Computed values

compound, space group, method, resistivity times mean free path along worst axis [×10⁻¹⁶ Ω m²]
orthorhombic AuRhSnS3, Cmcm, r2SCAN, 73.9